Calculated properties

MgH2 (Pbca) by r2SCAN+rVV10 → shear modulus 39 GPa, Young's modulus 96 GPa